First-principles data

MgAs2O6 in P-31m, #162
functional: DFT-HSE06
maximum directional lattice thermal conductivity κ_lat at T = 300 K with the HSE06 hybrid functional: 24.49 W m⁻¹ K⁻¹

Mg2ZnTe3 in Cc, #9
functional: DFT-HSE06
maximum directional lattice thermal conductivity κ_lat at T = 300 K with the HSE06 hybrid functional: 11.41 W m⁻¹ K⁻¹